Simulation summary

compound	symmetry	system	theory	remark	result
indium antimonide (InSb)	-	(1 1 0) face, 11.7 Å film	DFT (PBE)	-	mean distance to the nearest neighbour 2.859 Å; distance between the film's outermost nuclei 9.928 Å; shortest distance between two atoms 2.840 Å
Pb5SSe2Te2(0 1 0)	R3m, no. 160	4.4 Å film	DFT (PBE)	doubtful: it includes the strain energy of another functional's geometry	surface energy 0.17 J/m2
CdSn5O6	Pmm2, no. 25	-	r²SCAN+rVV10	doubtful: it includes the strain energy of another functional's geometry	energy of formation -1.37 eV/atom
HfSnGe2O8	I-4m2, no. 119	-	MS2	doubtful: it includes the strain energy of another functional's geometry	energy of formation -2.10 eV/atom
Ga2Al2SnO8	C2/m	neutral Al vacancy, 39-atom cell	DFT (r2SCAN)	-	net spin moment of the cell 3 μB; largest spin moment on one atom 0.633 μB
Zr2TiN3	P-3m1	(10-10) surface, 8.2 Å film	DFT (PBE)	doubtful: it includes the strain energy of another functional's geometry	surface energy 2.63 J/m2
Hf2TiGeO8	Cm, no. 8	neutral O vacancy (site 1 of 8), 36-atom cell	DFT (PBE)	-	mean outward shift of the defect site's first shell of neighbours -0.030 Å; largest shift of a host atom 0.105 Å
Ni3In2Sb2(0 0 1)	C2/m, no. 12	9.9 Å film	DFT (r2SCAN)	-	density of states within about 0.2 eV of the Fermi level 0.420 states/eV per atom
MgRuN2(11-20)	R3m, no. 160	9.8 Å film	DFT (PBE)	-	electron affinity 3.70 eV
GeBiSbSe4	-	atomically thin sheet	DFT (PBEsol)	doubtful	work function 5.61 eV
molybdenum phosphide (MoP)	P3m1, no. 156	substitutional As impurity at the P site, under -0.8% of biaxial strain in the (0001) plane, 1 in 18	DFT (PBE)	-	density of states within about 0.4 eV of the Fermi level 0.395 states/eV per atom
rutile iridium oxide	-	neutral Ir vacancy, 24-atom cell	DFT (PBEsol)	-	mean outward shift of the defect site's first shell of neighbours 0.096 Å; largest shift of a host atom 0.134 Å
TiMoN2	P-6m2, no. 187	-	DFT (PBE)	-	energy of formation -1.03 eV/atom
PtSeTe(11-20)	P3m1, no. 156	5.9 Å film	DFT (PBEsol)	-	surface energy 0.86 J/m2
TaNbP2O10	P4mm	-	LAK	-	mean electron mass 1.71 m_e
LiBiCl4	C2/m, no. 12	atomically thin sheet, 2 layers	RPBE+D3	-	electron affinity 4.36 eV
CrMn2Te3	P-1	In substituting for Cr, 1 in 4	SevenNet-l3i5 (machine-learned potential)	doubtful: it relaxed to a cell whose proportions differ from the given one's by over 8%	substitution energy 0.08 eV
InSb3Se2Te4	Pm	sheet, 1 layer	PET-OMat-S+D3(BJ) (machine-learned potential)	-	cleavage energy 0.43 J/m2
CoNiSi4	P4/mmm, no. 123	substitutional Au impurity at the Ni site, 1 in 4	DFT (r2SCAN)	-	density of states within about 0.4 eV of the Fermi level 0.159 states/eV per atom
In6As5Sb	Pm	neutral In vacancy (site 5 of 6), 24-atom cell, from the pure elements	BLYP+D3	doubtful: it includes the strain energy of another functional's geometry	defect formation energy 2.81 eV
Pt2CdSn	P-6m2, no. 187	neutral Sn antisite on the Cd site, 32-atom cell	LAK	-	density of states within about 0.4 eV of the Fermi level 0.332 states/eV per atom
RbKZn2F6	Fm-3m, no. 225	-	DFT (PBE)	-	density 4.251 g/cm³; mean distance to the nearest neighbour 2.254 Å; lattice constant a 8.325 Å; mean distance from K to its 12 nearest neighbours 2.943 Å; mean distance from Rb to its 12 nearest neighbours 2.943 Å
In8AsP3Sb4	P3m1, no. 156	-	DFT (PBEsol)	-	energy of formation -0.08 eV/atom
W3Se5S	-	atomically thin sheet	SCAN	doubtful	ionization energy 5.49 eV
Pt4S2Se5Te	Cm, no. 8	substitutional As impurity at the S site (site 1 of 2), 16.7% As	PBE+D3(BJ)	-	density of states within about 0.4 eV of the Fermi level 0.263 states/eV per atom
Cu2S	I41/amd	As substituting for S, 1 in 8	DFT (PBEsol)	-	lattice constant a 6.894 Å; lattice constant c 3.752 Å; mean distance from the doped site to its 4 nearest neighbours 2.341 Å; change in volume per atom 1.860 %
KInSn	F-43m, no. 216	-	DFT-LDA	doubtful	density of states within about 0.4 eV of the Fermi level 0.114 states/eV per atom
AgAl3(0 1 0)	C2/m, no. 12	5.9 Å film	PBE+D3(BJ)	-	work function 4.46 eV
NiAs-type CrTe	P63/mmc	(10-10) surface, 14.0 Å film	DFT-LDA	-	net moment 1.78 μB/atom
Mo2STe3	P-3m1, no. 164	substitutional In impurity at the Mo site (next to 6 Te), 1 in 12	rev-vdW-DF2	doubtful	substitution energy 3.20 eV
HfZrTiN3	P3m1, no. 156	substitutional As impurity at the N site (next to 3 Hf and 3 Zr), 1 in 12	SCAN	doubtful: it includes the strain energy of another functional's geometry	substitution energy 5.65 eV
In2ScAlO6	P-6m2, no. 187	neutral O vacancy (next to 3 Al), 40-atom cell, from the pure elements	MACE-MPA-0+D3(BJ) (machine-learned potential)	-	defect formation energy 5.98 eV